| Compound | System | Functional | Remark | Minimum cobalt–arsenic separation r_min [Å] | Bond-stretching force constant k between Co and its nearest As neighbor [eV/Å²] | Distance from Co to each of its 2nd to 4th closest As neighbours [Å] | Co–As stretching force constant for the 2nd to 4th nearest As atoms [eV/Å²] |
|---|---|---|---|---|---|---|---|
| GaAs (gallium monoarsenide) | Co_Ga, net charge: -1, number of unpaired electrons: 3 | DFT-PBEsol | its small supercell probably lowers the symmetry | 2.32 | 6.5 | 2.32 | 6.1 |